Within MS-B86bl, a Hf substitutional on Bi in BiRhF₆ (space group R3̄) (substituted fraction x = 1/4) is found to have a net spin moment of the cell of 1 μB and a largest spin moment on one atom of 0.283 μB.
A vanadium substitutional on Cd (site 3 of 3) in MgCd₃Te₄ (space group Pm) (substituted fraction x = 1/12) was studied in DFT (r2SCAN), where its net spin moment of the cell equals 3 μB and its largest spin moment on one atom equals 2.677 μB.
The neutral O vacancy (next to 2 Rh and 1 Te) in MnRh₂TeO₈ (space group P2/m) (cell size N_atoms = 24) was studied in HSE12s, where its net spin moment of the cell equals 6 μB and its largest spin moment on one atom equals 2.951 μB.
Within r2SCAN+D3(BJ), a Mg substitutional on Li (10-fold site) in Li₄OBr₂ (space group I4/mmm) (substituted fraction x = 1/36) is found to have a net spin moment of the cell of 1 μB and a largest spin moment on one atom of 0.075 μB.
An Ag substitutional on Cd in cadmium indate (CdIn₂O₄) (space group I4₁/amd) (substituted fraction x = 1/4) was studied in DFT (r2SCAN), where its net spin moment of the cell equals 1 μB and its largest spin moment on one atom equals 0.357 μB.
Within DFT (LDA), Fe substituting for Pd in a sheet of PdGeS3 (1 in 4) (remark: doubtful: the moment doesn't fit the electron count, so bands are partly filled on this k-mesh) is found to have a net spin moment of the cell of 1.873 μB and a largest spin moment on one atom of 1.554 μB.
Within SOGGA, a Te substitutional on Cl (site 2 of 2) in Cs₂ZrI₃Cl₃ (space group Fmm2) (8.33% Te doping) is found to have a net spin moment of the cell of 1.001 μB and a largest spin moment on one atom of 0.364 μB.
Within DFT (r2SCAN), As substituting for O in Hf2N2O (space group I4/mmm) (1 in 5) is found to have a net spin moment of the cell of 1 μB and a largest spin moment on one atom of 0.355 μB.
Within r2SCAN+rVV10, a Ni substitutional on Zn in zinc-blende ZnSe (25% Ni doping) is found to have a net spin moment of the cell of 2 μB and a largest spin moment on one atom of 1.300 μB.
A Zr substitutional on Mg in magnesium silicide (Mg₂Si) (space group Fm3̄m) (6.25% Zr doping) was studied in optB88-vdW (remark: doubtful: the moment doesn't fit the electron count, so bands are partly filled on this k-mesh), where its net spin moment of the cell equals 1.183 μB and its largest spin moment on one atom equals 0.315 μB.
Ta substituting for In (site 2 of 2) in gamma-InSe (space group R3m) (1 in 14) was studied in rev-vdW-DF2, where its net spin moment of the cell equals 2.001 μB and its largest spin moment on one atom equals 1.037 μB.
Within DFT (r2SCAN), a N substitutional on O (site 1 of 2) in Mn₂InTaO₆ (space group R3) (substituted fraction x = 1/24) is found to have a net spin moment of the cell of 1 μB and a largest spin moment on one atom of 4.304 μB.
A Be substitutional on B in a sheet of uranyl metaborate (UB₂O₆) (substituted fraction x = 1/6) was studied in N12, where its net spin moment of the cell equals 1 μB and its largest spin moment on one atom equals 0.276 μB.
A P substitutional on S (site 3 of 3) in cadmium sulphide (CdS) (space group R3m) (substituted fraction x = 1/12) was studied in DFT (LDA) (remark: doubtful: the moment doesn't fit the electron count, so bands are partly filled on this k-mesh), where its net spin moment of the cell equals 0.554 μB and its largest spin moment on one atom equals 0.100 μB.
Within DFT (LDA), a Sb substitutional on S (site 2 of 3) in Cu₂MnSiS₄ (space group Pmn2₁) (substituted fraction x = 1/16) is found to have a net spin moment of the cell of 19 μB and a largest spin moment on one atom of 4.575 μB.
A neutral In vacancy (site 5 of 6) in In3GaSe2S2 (space group P3m1) (48-atom cell) was studied in MS0 (remark: doubtful), where its net spin moment of the cell equals 1.011 μB.
Within DFT-PBEsol, an In substitutional on Ti in Rb₂Cu₂TiS₄ (space group P4₂/mcm) (substituted fraction x = 1/4) (remark: doubtful) is found to have a net spin moment of the cell of 0.405 μB and a largest spin moment on one atom of 0.044 μB.
Sn substituting for Au in AuPO4 (space group C2/c) (1 in 6) was studied in DFT (LDA), where its net spin moment of the cell equals 1 μB and its largest spin moment on one atom equals 0.491 μB.
Within DFT (r2SCAN), a Ge substitutional on Tl in PdTl₂F₆ (space group Fm3̄m) (substituted fraction x = 1/8) is found to have a net spin moment of the cell of 1 μB and a largest spin moment on one atom of 0.628 μB.
A Ga substitutional on Zn in Sr₃ZnPtO₆ (space group R3̄c) (substituted fraction x = 1/4) was studied in DFT (r2SCAN), where its net spin moment of the cell equals 1 μB and its largest spin moment on one atom equals 0.280 μB.
Within DFT (r2SCAN), the neutral Sc vacancy (18-fold site) in Sc₂Co₁₂P₇ (space group P6̄) (cell size N_atoms = 42) is found to have a net spin moment of the cell of 10.12 μB and a largest spin moment on one atom of 1.057 μB.
Within rMS-RPBEl, a Sb substitutional on Ti in ScAgTiS₄ (space group Imma) (substituted fraction x = 1/4) (remark: doubtful) is found to have a net spin moment of the cell of 0.263 μB and a largest spin moment on one atom of 0.058 μB.
An Al substitutional on Fe in PdFeCl₄ (space group I4̄) (substituted fraction x = 1/4) was studied in DFT-PBEsol, where its net spin moment of the cell equals 11 μB and its largest spin moment on one atom equals 3.391 μB.
Within DFT-PBEsol, a neutral Pt-on-Cu antisite (site 1 of 2) in FePtCu2 (space group I-4m2) (32-atom cell) (remark: doubtful) is found to have a net spin moment of the cell of 26.67 μB.